Relaxed structures from a DFT study of these cases:
- C on O's site with added H near the interface of amorphous SiO2 on amorphous InGaZnO4
- C on O's site near the interface of amorphous SiO2 on amorphous InGaZnO4

They can include metastable forms and reference structures, such as a clean host or a free molecule. Learned potentials proposed many of the starting structures, and made any amorphous part.

A periodic cell (CGa20HIn20O149Si35Zn20, charge +5), relaxed in r2SCAN:
246
Lattice="11 0 0 0 11 0 0 0 26.3236" pbc="T T T"
Si 9.01 9.981 0.028
O 6.788 4.624 0.1
O 6.487 1.955 0.268
Zn 8.483 2.184 0.253
O 4.48 3.898 0.294
Ga 5.992 0.208 0.545
O 9.523 0.497 0.453
O 1.726 7.379 0.502
O 2.326 2.388 0.612
Zn 0.319 5.885 0.655
In 5.125 5.886 0.835
O 2.214 10.345 0.8
O 6.487 7.484 1.121
H 10.114 0.646 1.228
O 9.713 9.04 1.242
O 9.395 6.124 1.252
Zn 3.002 3.873 1.733
Ga 2.214 8.707 1.755
O 9.002 3.051 1.868
O 1.034 4.554 1.972
In 2.07 1.068 2.144
O 5.882 10.674 2.243
O 3.805 8.077 2.309
Ga 10.664 3.348 2.476
In 7.805 6.529 2.537
Zn 5.627 8.802 2.527
C 9.323 8.976 2.489
O 4.32 5.12 2.649
O 0.083 1.426 2.655
O 8.276 9.536 2.852
O 5.815 2.495 3.249
Zn 7.753 2.573 3.223
O 1.236 9.092 3.302
O 3.356 0.05 3.371
O 7.34 4.709 3.482
O 2.439 2.792 3.6
Ga 5.546 4.228 3.749
Zn 3.964 6.84 3.775
O 5.964 7.243 3.778
In 5.295 0.657 3.986
Zn 1.45 4.64 4.044
O 10.562 4.027 4.234
In 10.456 8.187 4.21
O 8.376 1.181 4.476
Ga 2.394 9.978 4.466
In 10.554 0.93 4.622
O 8.662 6.922 4.565
O 2.575 5.982 4.847
O 6.112 9.965 4.941
Zn 7.993 10.285 4.89
In 8.835 4.86 5.129
O 9.984 9.968 5.247
Ga 2.63 2.034 5.298
Zn 6.944 7.52 5.345
O 3.284 8.644 5.345
O 1.62 0.371 5.505
O 4.949 4.572 5.472
O 4.336 1.507 5.725
O 0.312 7.231 5.824
O 7.476 3.497 5.905
O 2.017 3.552 6.293
Ga 3.327 4.956 6.322
Ga 2.103 7.513 6.271
Zn 4.941 9.215 6.273
O 10.327 1.905 6.394
In 8.247 1.723 6.653
Zn 0.019 3.578 6.921
Ga 5.907 3.825 6.894
O 9.729 5.115 7.046
O 6.366 8.009 7.095
O 8.088 10.662 7.123
Zn 10.084 10.057 7.221
O 2.999 6.381 7.42
Ga 10.341 6.85 7.398
Ga 4.57 1.093 7.58
O 6.186 2.007 7.656
O 1.648 8.656 7.749
O 4.275 10.275 7.698
O 9.267 8.282 7.758
O 4.168 4.005 7.929
O 6.697 5.179 7.937
In 1.999 10.656 7.869
O 2.801 1.544 8.012
Ga 7.621 9.095 7.974
Ga 2.493 3.269 8.503
O 8.628 2.494 8.632
O 0.012 10.934 8.638
Zn 5.853 6.814 8.662
O 0.702 3.615 8.796
Ga 7.935 4.202 8.902
O 0.398 6.512 8.871
In 2.355 7.269 9.321
Ga 6.656 1.683 9.524
O 4.403 7.849 9.499
O 4.992 0.881 9.719
Zn 9.822 1.298 9.714
Ga 10.863 4.984 9.711
O 6.98 9.311 9.672
Zn 4.837 4.334 9.874
In 4.795 9.805 9.874
O 9.027 5.132 10.027
O 2.595 10.439 10.026
O 6.587 3.463 10.097
O 3.16 3.2 10.308
Zn 0.691 9.829 10.302
O 3.488 5.764 10.546
O 6.316 6.337 10.608
O 7.821 0.884 10.699
In 3.033 1.248 10.917
O 10.264 10.782 11.138
O 1.438 8.251 11.151
In 8.366 9.794 11.191
O 0.588 5.187 11.379
Ga 7.965 5.999 11.39
Ga 4.739 6.882 11.429
O 9.931 2.521 11.49
Zn 2.415 4.48 11.577
O 8.978 7.512 11.739
In 7.882 2.668 12.009
O 4.701 8.669 12.077
O 1.516 1.767 12.313
In 0.196 7.078 12.446
O 3.97 0.33 12.497
Ga 10.781 1.12 12.5
O 5.852 2.382 12.532
O 7.562 4.668 12.597
Zn 10.702 3.988 12.662
In 2.749 9.131 12.972
O 4.466 5.763 13.068
O 7.546 9.612 13.055
Si 4.969 1.265 13.389
O 2.264 4.433 13.534
O 2.185 7.084 13.469
O 10.194 5.596 13.629
O 9.839 0.057 13.717
Zn 8.493 7.965 13.696
Ga 5.737 9.232 13.678
In 5.767 4.154 13.778
O 1.283 10.283 13.806
O 10.398 8.429 13.861
Si 3.057 5.815 13.984
O 5.917 0.16 14.075
O 8.218 2.165 14.118
O 10.827 2.618 14.076
Zn 7.859 0.229 14.293
In 2.077 2.413 14.318
O 4.194 2.37 14.3
O 6.537 7.611 14.264
Si 10.821 9.903 14.376
O 4.073 9.187 14.648
Si 9.494 2.589 15.067
Si 9.76 5.546 15.201
O 6.327 5.126 15.415
O 8.548 6.638 15.38
O 3.453 5.795 15.533
Si 6.879 6.611 15.533
O 9.222 4.081 15.593
O 10.44 10.012 15.948
O 0.047 5.89 16.084
O 1.777 2.019 16.228
Si 3.999 9.639 16.239
O 9.751 1.57 16.279
O 7.905 10.838 16.426
O 5.409 10.37 16.473
O 2.737 10.577 16.538
Si 9.521 0.046 16.791
O 4.287 3.72 16.889
O 6.484 7.325 16.908
Si 3.561 5.152 17.042
O 6.183 1.788 17.187
O 4.037 8.35 17.182
Si 6.501 0.202 17.278
Si 2.364 0.988 17.301
O 2.045 5.02 17.584
Si 0.551 5.651 17.606
Si 4.897 2.569 17.852
Si 5.202 7.473 17.899
O 4.471 6.036 18.05
O 3.725 1.474 18.054
O 0.568 7.126 18.266
O 9.794 10.811 18.339
O 1.245 0.744 18.433
O 10.533 4.653 18.374
O 6.568 10.689 18.795
Si 10.832 0.736 19.203
O 10.044 2.148 19.229
O 5.409 3.227 19.237
O 5.811 8.163 19.238
Si 10.34 3.671 19.649
O 2.615 8.221 19.599
Si 1.175 7.484 19.712
Si 5.946 9.665 19.892
O 3.181 4.068 20.294
O 4.424 10.01 20.342
O 0.706 3.554 20.483
Si 4.764 3.934 20.532
O 1.389 6.088 20.486
O 0.199 8.476 20.537
O 9.177 4.247 20.633
O 0.085 0.12 20.666
O 5.296 5.447 20.793
Si 1.812 4.606 20.93
Si 3.35 8.924 20.865
O 6.847 9.829 21.214
Si 0.612 9.787 21.408
O 4.022 7.713 21.739
O 2.21 9.727 21.694
O 5.059 3.04 21.847
Si 4.984 6.444 22.024
Si 8.872 4.045 22.2
O 7.648 3.025 22.404
O 1.893 4.653 22.535
O 6.424 7.002 22.461
Si 6.801 10.423 22.732
O 8.888 8.046 22.838
O 6.145 0.9 22.866
Si 6.19 2.503 22.854
O 10.9 9.752 22.855
O 10.228 3.572 22.97
O 8.496 5.438 22.977
O 4.32 5.538 23.238
Si 7.83 6.891 23.188
O 8.371 10.612 23.182
Si 9.45 9.445 23.426
Si 2.881 4.969 23.734
O 6.038 9.408 23.697
O 5.842 3.095 24.349
O 2.887 3.57 24.592
Si 10.45 3.595 24.565
O 2.237 6.207 24.605
O 7.558 6.965 24.817
O 2.643 0.809 24.928
O 2.621 9.011 24.929
O 0.54 2.479 25.009
O 9.661 9.342 25.06
O 8.955 3.308 25.176
Si 2.128 2.326 25.301
O 10.716 5.069 25.27
In 6.094 8.437 25.433
Si 2.709 7.471 25.466
Si 3.039 10.415 25.658
In 8.611 5.404 25.765
O 4.304 7.247 25.805
Si 5.848 3.355 25.927
O 4.639 10.33 25.988
O 7.401 10.062 26.273

A periodic cell (CGa20HIn20O149Si35Zn20, charge +5), relaxed in r2SCAN:
246
Lattice="11 0 0 0 11 0 0 0 26.3236" pbc="T T T"
O 6.822 4.559 0.075
O 9.678 0.371 0.269
O 6.632 1.875 0.31
Zn 8.759 1.969 0.288
Zn 0.785 5.613 0.307
O 4.563 3.732 0.358
Ga 6.084 0.147 0.541
O 1.768 7.37 0.462
O 2.308 2.344 0.586
O 2.226 10.287 0.734
In 5.162 5.771 0.78
H 9.525 7.137 0.943
O 6.446 7.439 1.143
O 9.286 6.22 1.182
O 9.618 8.911 1.211
Ga 2.172 8.694 1.75
O 9.036 3.192 1.769
Zn 3.119 3.712 1.813
O 1.098 4.554 1.887
In 1.906 0.972 2.032
O 5.862 10.646 2.245
O 3.749 8.087 2.333
Ga 10.683 3.423 2.463
Zn 5.548 8.799 2.497
C 9.294 9.066 2.473
O 4.379 5.122 2.638
In 7.679 6.576 2.62
O 0.129 1.597 2.799
O 8.412 9.861 2.808
Zn 7.791 2.607 3.102
O 5.849 2.506 3.239
O 3.282 0.142 3.324
O 1.186 9.176 3.266
O 7.351 4.724 3.485
O 2.507 2.918 3.603
Ga 5.562 4.216 3.785
Zn 3.964 6.817 3.753
O 5.931 7.306 3.819
In 5.253 0.68 3.945
Zn 1.486 4.695 3.999
O 10.574 4.204 4.175
In 10.406 8.265 4.218
Ga 2.359 10.052 4.443
O 8.372 1.302 4.478
O 8.616 6.983 4.569
In 10.539 1.002 4.67
O 2.568 6.044 4.845
Zn 7.982 10.4 4.834
O 6.118 10.028 4.955
In 8.845 4.911 5.143
Ga 2.628 2.093 5.26
O 3.246 8.738 5.344
O 9.953 10.042 5.266
Zn 6.926 7.616 5.38
O 1.604 0.438 5.509
O 4.929 4.611 5.48
O 4.317 1.517 5.701
O 0.292 7.322 5.821
O 7.461 3.602 5.949
O 2.014 3.591 6.297
Ga 3.3 5.009 6.324
Ga 2.087 7.588 6.267
Zn 4.916 9.282 6.264
O 10.292 2.017 6.412
In 8.213 1.806 6.654
Zn 0.036 3.666 6.928
Ga 5.885 3.906 6.927
O 9.745 5.195 7.045
O 6.337 8.084 7.118
Zn 10.053 10.13 7.239
O 8.072 10.755 7.165
O 2.958 6.437 7.413
Ga 10.338 6.931 7.407
Ga 4.558 1.139 7.562
O 6.152 2.078 7.657
O 4.263 10.324 7.704
O 9.241 8.35 7.751
O 1.631 8.712 7.762
O 4.147 4.08 7.942
In 1.985 10.713 7.868
O 2.802 1.593 8.026
O 6.678 5.245 7.983
Ga 7.599 9.175 7.979
Ga 2.488 3.316 8.512
O 0.002 10.998 8.646
O 8.581 2.532 8.658
Zn 5.861 6.888 8.7
O 0.704 3.688 8.803
Ga 7.903 4.245 8.939
O 0.369 6.59 8.898
In 2.342 7.317 9.325
Ga 6.651 1.723 9.523
O 4.386 7.892 9.513
O 4.991 0.917 9.73
Zn 9.797 1.329 9.722
Ga 10.846 5.045 9.716
O 6.962 9.33 9.687
Zn 4.821 4.383 9.89
In 4.78 9.849 9.876
O 9.012 5.17 10.047
O 2.582 10.479 10.025
O 6.559 3.498 10.122
O 3.151 3.236 10.32
Zn 0.688 9.867 10.31
O 3.466 5.807 10.557
O 6.301 6.372 10.641
O 7.808 0.909 10.706
In 3.031 1.283 10.922
O 10.246 10.795 11.145
O 1.433 8.289 11.175
In 8.348 9.816 11.203
O 0.569 5.22 11.388
Ga 7.95 6.025 11.42
O 9.917 2.539 11.501
Ga 4.718 6.909 11.452
Zn 2.395 4.513 11.581
O 8.967 7.537 11.759
In 7.868 2.684 12.023
O 4.686 8.689 12.095
O 1.499 1.78 12.316
O 3.956 0.348 12.502
Ga 10.765 1.132 12.504
In 0.182 7.1 12.46
O 5.841 2.391 12.551
O 7.547 4.683 12.614
Zn 10.697 4.003 12.67
In 2.731 9.143 12.977
O 4.442 5.771 13.079
O 7.528 9.631 13.068
Si 4.952 1.277 13.402
O 2.236 4.44 13.538
O 2.166 7.093 13.491
O 10.181 5.608 13.639
O 9.827 0.07 13.727
Zn 8.484 7.99 13.715
Ga 5.72 9.243 13.691
In 5.747 4.166 13.784
O 1.274 10.303 13.818
O 10.388 8.444 13.881
Si 3.033 5.816 13.996
O 5.892 0.171 14.1
O 8.204 2.172 14.129
O 10.812 2.628 14.089
Zn 7.84 0.242 14.302
In 2.057 2.415 14.323
O 4.172 2.384 14.307
O 6.531 7.622 14.276
Si 10.813 9.921 14.387
O 4.055 9.184 14.655
Si 9.479 2.595 15.079
Si 9.748 5.551 15.21
O 6.314 5.132 15.42
O 8.539 6.646 15.396
O 3.436 5.768 15.543
Si 6.87 6.615 15.54
O 9.204 4.088 15.602
O 10.44 10.029 15.96
O 0.041 5.879 16.094
O 1.759 1.997 16.232
Si 3.979 9.62 16.247
O 9.725 1.578 16.296
O 7.894 10.825 16.43
O 5.394 10.341 16.491
O 2.716 10.553 16.551
Si 9.507 0.05 16.802
O 4.29 3.697 16.908
O 6.466 7.318 16.919
Si 3.551 5.122 17.048
O 6.169 1.76 17.202
O 4.011 8.322 17.18
Si 6.49 0.175 17.287
Si 2.342 0.966 17.307
O 2.034 4.971 17.59
Si 0.547 5.618 17.61
Si 4.883 2.535 17.868
Si 5.177 7.451 17.9
O 3.704 1.448 18.06
O 4.451 6.014 18.057
O 0.587 7.085 18.284
O 9.773 10.799 18.349
O 1.227 0.725 18.445
O 10.517 4.628 18.374
O 6.567 10.657 18.802
Si 10.819 0.707 19.221
O 5.782 8.134 19.244
O 10.035 2.122 19.255
O 5.387 3.165 19.269
O 2.63 8.21 19.604
Si 10.314 3.652 19.65
Si 1.201 7.455 19.721
Si 5.946 9.632 19.896
O 3.152 3.973 20.349
O 4.435 9.997 20.37
O 0.666 3.562 20.509
O 1.446 6.071 20.512
O 0.21 8.437 20.539
Si 4.74 3.861 20.566
O 9.131 4.223 20.618
O 0.074 0.079 20.68
O 5.248 5.387 20.795
Si 3.358 8.908 20.878
Si 1.8 4.574 20.96
O 6.868 9.76 21.206
Si 0.608 9.746 21.42
O 4.032 7.689 21.745
O 2.209 9.699 21.706
O 5.045 2.984 21.893
Si 4.977 6.407 22.013
Si 8.845 3.96 22.179
O 7.631 2.936 22.379
O 6.44 6.91 22.433
O 1.869 4.625 22.575
Si 6.807 10.331 22.732
O 8.901 7.929 22.779
O 6.148 0.808 22.862
Si 6.186 2.41 22.871
O 10.211 3.458 22.909
O 10.895 9.672 22.863
O 8.484 5.324 23.025
O 4.309 5.524 23.246
Si 7.834 6.803 23.177
O 8.37 10.491 23.204
Si 9.449 9.315 23.425
Si 2.898 4.913 23.746
O 6.019 9.305 23.668
O 5.877 2.979 24.382
Si 10.464 3.456 24.494
O 2.949 3.528 24.608
O 2.254 6.113 24.701
O 7.572 6.878 24.81
O 2.733 0.766 24.897
O 0.61 2.401 24.902
O 2.709 8.966 24.877
O 9.613 9.101 25.044
O 8.998 3.181 25.164
O 10.724 4.96 25.189
Si 2.18 2.263 25.273
In 6.151 8.391 25.435
Si 2.783 7.448 25.454
Si 3.11 10.369 25.628
In 8.621 5.25 25.669
O 4.361 7.177 25.786
Si 5.939 3.223 25.966
O 4.694 10.28 25.997
O 7.417 9.959 26.266
Si 9.059 9.97 26.274

A periodic cell (CGa20HIn20O149Si35Zn20, charge +5), relaxed in r2SCAN:
246
Lattice="11 0 0 0 11 0 0 0 26.3236" pbc="T T T"
O 6.864 4.553 0.046
O 7.522 9.861 0.044
O 9.712 0.366 0.347
O 6.859 1.849 0.349
Zn 8.966 2.045 0.278
O 4.688 3.518 0.377
O 1.686 7.568 0.357
Ga 6.286 0.151 0.648
In 5.06 5.627 0.563
Zn 0.269 6.037 0.713
O 2.16 2.787 0.763
O 2.265 10.565 0.781
O 6.293 7.335 1.082
O 9.322 6.259 1.26
O 9.962 9.048 1.317
Ga 2.243 8.871 1.571
O 9.11 3.174 1.861
In 2.167 1.268 2.136
Zn 2.774 4.119 2.099
O 0.919 4.885 2.258
O 3.661 8.214 2.39
C 9.461 8.745 2.438
Zn 5.499 8.764 2.353
O 6.128 10.627 2.408
In 7.655 6.542 2.516
Ga 10.693 3.47 2.648
O 4.33 5.203 2.551
O 8.218 8.933 2.672
H 0.461 9.891 2.813
O 0.274 1.668 2.901
Zn 7.75 2.618 3.048
O 1.175 9.324 3.144
O 5.836 2.484 3.183
O 3.393 0.012 3.263
O 7.233 4.738 3.472
O 2.782 2.78 3.576
Ga 5.446 4.189 3.685
Zn 3.976 6.856 3.711
O 5.896 7.398 3.802
Zn 7.586 10.427 3.844
In 5.148 0.792 4.055
O 8.387 1.107 4.274
Zn 0.98 5.285 4.342
O 10.439 4.167 4.394
In 10.232 8.13 4.416
Ga 2.384 10.144 4.473
O 8.536 6.872 4.648
In 10.512 0.914 4.658
O 2.597 6.106 4.852
O 6.152 10.292 5.143
In 8.616 4.819 5.207
Ga 2.569 2.188 5.305
O 3.167 8.771 5.337
O 10.206 9.954 5.317
O 4.872 4.562 5.419
Zn 6.871 7.546 5.389
O 1.613 0.512 5.471
O 4.244 1.607 5.796
O 7.335 3.338 5.813
O 0.3 6.996 5.788
Zn 4.912 9.298 6.222
O 1.91 3.649 6.296
Ga 3.288 4.993 6.322
Ga 2.085 7.565 6.281
O 10.15 1.894 6.384
In 8.082 1.54 6.553
Ga 5.808 3.756 6.849
Zn 10.882 3.519 6.958
O 9.553 5.047 7.127
O 6.277 8.062 7.105
Zn 10.059 10.048 7.263
O 3.016 6.442 7.409
Ga 10.263 6.758 7.42
Ga 4.489 1.084 7.635
O 6.109 1.974 7.625
O 9.197 8.219 7.601
O 8.173 10.739 7.556
O 1.51 8.64 7.723
O 4.173 10.263 7.687
O 6.642 5.153 7.827
O 4.096 4.015 7.907
In 1.968 10.632 7.901
Ga 7.586 9.078 7.998
O 2.724 1.546 8.068
Ga 2.43 3.281 8.515
O 8.52 2.448 8.579
Zn 5.771 6.784 8.617
O 0.017 10.934 8.667
O 0.629 3.582 8.799
Ga 7.91 4.196 8.804
O 0.362 6.447 8.85
In 2.296 7.257 9.324
Ga 6.685 1.669 9.456
O 4.345 7.839 9.501
Zn 9.735 1.245 9.643
O 4.992 0.856 9.688
Ga 10.8 4.941 9.734
O 6.935 9.186 9.715
Zn 4.812 4.315 9.881
In 4.78 9.784 9.901
O 6.558 3.453 10.043
O 8.963 5.117 9.988
O 2.579 10.404 10.046
O 3.128 3.194 10.307
Zn 0.664 9.834 10.342
O 3.421 5.751 10.535
O 6.24 6.266 10.559
O 7.774 0.86 10.705
In 3.007 1.236 10.904
O 1.39 8.221 11.135
O 10.208 10.768 11.13
In 8.317 9.779 11.191
Ga 7.903 5.976 11.348
O 0.539 5.168 11.385
Ga 4.689 6.863 11.402
O 9.887 2.527 11.47
Zn 2.373 4.46 11.583
O 8.925 7.476 11.728
In 7.836 2.657 11.976
O 4.684 8.645 12.074
O 1.483 1.74 12.3
O 3.965 0.31 12.468
Ga 10.733 1.124 12.464
O 5.817 2.38 12.531
In 0.167 7.059 12.451
O 7.532 4.657 12.577
Zn 10.637 3.982 12.671
O 4.436 5.741 13.048
In 2.742 9.11 12.977
O 7.528 9.601 13.069
Si 4.94 1.251 13.382
O 2.232 4.414 13.534
O 2.165 7.067 13.469
O 9.828 0.06 13.709
O 10.184 5.591 13.655
Zn 8.467 7.934 13.683
Ga 5.726 9.217 13.681
In 5.748 4.147 13.768
O 10.365 8.428 13.836
O 1.273 10.258 13.792
Si 3.035 5.79 13.977
O 5.892 0.154 14.079
O 8.196 2.162 14.106
O 10.803 2.612 14.072
Zn 7.839 0.228 14.29
O 4.146 2.341 14.29
In 2.035 2.386 14.319
O 6.519 7.586 14.26
Si 10.805 9.897 14.354
O 4.069 9.179 14.647
Si 9.469 2.579 15.062
Si 9.746 5.536 15.225
O 6.319 5.106 15.407
O 8.533 6.628 15.393
O 3.448 5.754 15.522
Si 6.864 6.592 15.531
O 9.204 4.068 15.602
O 10.445 10.002 15.93
O 0.028 5.878 16.119
O 1.769 2.007 16.243
Si 3.998 9.623 16.241
O 9.736 1.559 16.273
O 7.91 10.809 16.417
O 5.421 10.322 16.5
O 2.751 10.578 16.534
Si 9.525 0.031 16.778
O 4.32 3.694 16.894
O 6.458 7.302 16.905
Si 3.563 5.11 17.031
O 6.193 1.746 17.204
O 4.007 8.319 17.165
Si 6.518 0.162 17.292
Si 2.371 0.979 17.312
O 2.047 4.95 17.568
Si 0.562 5.6 17.624
Si 4.919 2.545 17.869
Si 5.172 7.45 17.89
O 4.444 6.013 18.046
O 3.73 1.468 18.069
O 0.611 7.055 18.322
O 9.803 10.788 18.323
O 10.548 4.6 18.392
O 1.266 0.704 18.451
O 6.625 10.646 18.808
Si 10.847 0.681 19.21
O 5.456 3.203 19.246
O 5.781 8.14 19.227
O 10.085 2.104 19.27
O 2.639 8.252 19.586
Si 10.375 3.63 19.676
Si 1.252 7.428 19.746
Si 5.967 9.631 19.893
O 4.454 10.048 20.32
O 3.246 3.913 20.381
O 0.742 3.549 20.512
O 1.584 6.046 20.511
Si 4.843 3.901 20.563
O 0.255 8.371 20.604
O 0.067 0.025 20.66
O 9.206 4.197 20.656
O 5.275 5.457 20.763
Si 3.376 8.966 20.845
Si 1.895 4.54 20.971
O 6.856 9.697 21.234
Si 0.626 9.723 21.431
O 4.079 7.767 21.705
O 2.231 9.739 21.695
O 5.27 3.077 21.885
Si 5.029 6.492 21.976
Si 8.939 3.968 22.227
O 6.487 7.025 22.385
O 7.848 2.812 22.458
O 1.98 4.588 22.585
O 6.195 0.796 22.779
O 8.986 7.877 22.831
Si 6.803 10.299 22.75
Si 6.343 2.388 22.863
O 10.918 9.684 22.88
O 10.344 3.681 22.987
O 8.393 5.301 22.995
O 4.375 5.645 23.233
Si 7.846 6.799 23.17
O 8.36 10.405 23.265
Si 9.494 9.278 23.464
Si 2.893 5.21 23.724
O 5.949 9.381 23.75
O 2.195 6.589 24.3
O 6.018 2.882 24.392
Si 10.607 3.694 24.575
O 7.547 6.889 24.794
O 0.773 2.625 24.909
O 2.954 4.044 24.874
O 2.798 9.278 24.961
O 9.712 9.091 25.088
O 2.984 1.174 25.162
O 9.155 3.325 25.241
O 10.818 5.176 25.311
Si 2.716 7.682 25.344
Si 2.297 2.662 25.453
In 6.143 8.363 25.45
Si 3.233 10.665 25.73
In 8.667 5.378 25.787
O 4.245 7.239 25.775
Si 6.079 3.144 25.972
O 4.781 10.426 26.201
Si 9.162 9.947 26.318

A periodic cell (CGa20HIn20O149Si35Zn20, charge +5), relaxed in r2SCAN:
246
Lattice="11 0 0 0 11 0 0 0 26.3236" pbc="T T T"
O 7.466 9.905 0.022
O 6.798 4.575 0.061
O 9.648 0.418 0.249
Zn 8.803 2.044 0.216
O 6.691 1.883 0.347
O 4.581 3.658 0.426
O 1.701 7.465 0.442
Ga 6.181 0.154 0.606
Zn 0.315 5.964 0.632
O 2.188 2.533 0.656
In 5.109 5.742 0.703
O 2.192 10.417 0.783
O 6.376 7.403 1.111
O 9.928 9.095 1.249
O 9.373 6.222 1.257
Ga 2.126 8.776 1.713
O 9.019 3.207 1.767
Zn 2.999 3.886 1.826
O 1.025 4.706 2.023
In 1.962 1.108 2.087
O 3.695 8.205 2.38
Zn 5.515 8.778 2.38
C 9.48 8.837 2.397
O 6.085 10.668 2.385
Ga 10.656 3.481 2.453
In 7.752 6.61 2.538
O 4.321 5.198 2.616
O 0.101 1.627 2.72
O 8.246 9.04 2.677
Zn 7.734 2.669 3.037
O 5.816 2.561 3.215
O 3.355 0.123 3.255
O 1.21 9.169 3.3
O 7.303 4.784 3.475
O 2.469 2.89 3.626
Ga 5.518 4.287 3.735
Zn 3.965 6.89 3.761
O 5.94 7.402 3.825
Zn 7.556 10.484 3.798
In 5.145 0.829 4.029
Zn 1.417 4.72 4.072
In 10.482 8.136 4.218
O 8.384 1.14 4.282
O 10.534 4.068 4.256
Ga 2.461 10.02 4.379
In 10.498 1.104 4.575
O 8.672 6.927 4.595
O 2.589 6.032 4.862
In 8.788 4.847 5.136
O 6.158 10.348 5.122
Ga 2.545 2.113 5.317
O 1.615 0.405 5.422
Zn 6.988 7.529 5.378
O 3.288 8.717 5.35
O 10.353 10.007 5.409
O 4.927 4.601 5.461
H 0.308 10.141 5.564
O 4.244 1.621 5.771
O 7.44 3.424 5.833
O 0.326 7.203 5.83
Zn 4.978 9.299 6.221
O 1.946 3.603 6.34
Ga 3.314 4.981 6.342
Ga 2.126 7.547 6.268
O 10.205 1.908 6.391
In 8.117 1.592 6.56
Ga 5.887 3.809 6.857
Zn 10.924 3.557 6.974
O 9.662 5.114 7.064
O 6.336 8.054 7.083
O 3.032 6.43 7.423
Ga 10.322 6.839 7.393
Zn 10.027 10.085 7.454
O 8.161 10.755 7.513
Ga 4.535 1.112 7.612
O 6.151 2.011 7.609
O 9.229 8.269 7.721
O 1.597 8.663 7.738
O 4.258 10.287 7.693
O 4.135 4.012 7.92
O 6.683 5.181 7.877
In 2.047 10.629 7.939
Ga 7.583 9.095 8.008
O 2.765 1.548 8.054
Ga 2.452 3.281 8.505
O 8.559 2.47 8.593
Zn 5.8 6.804 8.631
O 0.093 0.005 8.713
O 0.652 3.597 8.822
Ga 7.919 4.202 8.859
O 0.39 6.495 8.854
In 2.335 7.274 9.326
Ga 6.713 1.677 9.462
O 4.382 7.859 9.503
O 5.023 0.886 9.689
Zn 9.796 1.318 9.705
Ga 10.833 4.987 9.723
O 6.953 9.225 9.727
Zn 4.827 4.323 9.874
In 4.814 9.808 9.911
O 8.996 5.133 10.004
O 6.575 3.455 10.065
O 2.628 10.421 10.073
O 3.141 3.208 10.306
Zn 0.71 9.861 10.381
O 3.456 5.767 10.541
O 6.275 6.291 10.579
O 7.808 0.875 10.711
In 3.045 1.26 10.923
O 1.427 8.239 11.158
In 8.346 9.791 11.207
O 10.236 10.773 11.153
O 0.564 5.188 11.385
Ga 7.933 5.99 11.368
Ga 4.719 6.874 11.417
O 9.913 2.524 11.486
Zn 2.396 4.482 11.581
O 8.951 7.494 11.74
In 7.855 2.66 11.997
O 4.701 8.655 12.086
O 1.507 1.744 12.313
O 3.986 0.321 12.485
Ga 10.761 1.124 12.499
O 5.834 2.386 12.545
In 0.183 7.069 12.459
O 7.548 4.663 12.585
Zn 10.675 3.987 12.668
In 2.752 9.112 12.984
O 4.449 5.751 13.062
O 7.54 9.606 13.076
Si 4.961 1.26 13.4
O 2.245 4.419 13.534
O 2.174 7.071 13.483
O 10.183 5.59 13.643
O 9.837 0.056 13.726
Zn 8.48 7.943 13.698
Ga 5.737 9.222 13.692
In 5.762 4.157 13.777
O 1.28 10.261 13.804
O 10.38 8.425 13.855
Si 3.046 5.794 13.989
O 5.908 0.157 14.095
O 8.21 2.159 14.113
O 10.816 2.611 14.075
Zn 7.851 0.225 14.308
In 2.059 2.397 14.326
O 4.169 2.352 14.308
O 6.532 7.595 14.275
Si 10.815 9.895 14.374
O 4.077 9.177 14.655
Si 9.483 2.576 15.069
Si 9.754 5.534 15.216
O 6.325 5.112 15.42
O 8.544 6.627 15.399
O 3.451 5.753 15.534
Si 6.875 6.597 15.546
O 9.214 4.067 15.6
O 10.441 9.997 15.947
O 0.046 5.87 16.093
O 1.768 2.001 16.241
Si 3.999 9.621 16.249
O 9.741 1.552 16.276
O 7.903 10.816 16.436
O 5.413 10.339 16.501
O 2.74 10.565 16.535
Si 9.52 0.027 16.792
O 4.302 3.692 16.913
O 6.471 7.306 16.921
Si 3.559 5.117 17.048
O 6.186 1.756 17.226
O 4.02 8.322 17.178
Si 6.506 0.17 17.306
Si 2.363 0.968 17.31
O 2.041 4.976 17.586
Si 0.551 5.617 17.613
Si 4.9 2.541 17.885
Si 5.183 7.449 17.905
O 3.72 1.453 18.07
O 4.455 6.013 18.057
O 0.576 7.085 18.286
O 9.795 10.781 18.337
O 1.252 0.699 18.444
O 10.525 4.623 18.374
O 6.589 10.647 18.821
Si 10.836 0.697 19.206
O 10.064 2.115 19.219
O 5.784 8.135 19.247
O 5.407 3.191 19.275
Si 10.333 3.638 19.646
O 2.606 8.228 19.592
Si 1.186 7.456 19.725
Si 5.939 9.63 19.909
O 3.183 4.006 20.343
O 4.419 10.011 20.34
O 0.692 3.552 20.495
O 1.443 6.071 20.509
Si 4.77 3.905 20.573
O 9.139 4.176 20.61
O 0.197 8.434 20.551
O 0.065 0.081 20.672
O 5.279 5.432 20.801
Si 3.338 8.93 20.861
Si 1.816 4.576 20.956
O 6.825 9.739 21.248
Si 0.593 9.752 21.42
O 4.014 7.717 21.725
O 2.195 9.718 21.698
O 5.095 3.042 21.902
Si 4.976 6.454 22.015
Si 8.857 3.979 22.183
O 7.685 2.909 22.432
O 6.41 7.019 22.459
O 1.895 4.612 22.567
O 6.134 0.829 22.827
O 8.898 7.941 22.792
Si 6.769 10.344 22.762
Si 6.212 2.428 22.882
O 10.245 3.6 22.938
O 8.413 5.354 22.932
O 10.873 9.702 22.86
O 4.319 5.57 23.245
Si 7.816 6.819 23.169
O 8.331 10.478 23.252
Si 9.44 9.322 23.436
Si 2.861 5.064 23.742
O 5.935 9.403 23.754
O 5.874 2.941 24.409
Si 10.494 3.626 24.528
O 2.2 6.375 24.487
O 2.915 3.76 24.733
O 7.555 6.885 24.802
O 0.621 2.52 24.895
O 2.735 9.125 24.949
O 2.815 0.952 25.028
O 9.642 9.108 25.055
O 9.018 3.316 25.174
Si 2.173 2.444 25.338
O 10.751 5.096 25.265
Si 2.716 7.562 25.427
In 6.142 8.369 25.438
Si 3.135 10.514 25.718
In 8.635 5.359 25.809
O 4.282 7.222 25.807
Si 5.951 3.208 25.987
O 4.699 10.369 26.184
Si 9.109 9.985 26.277
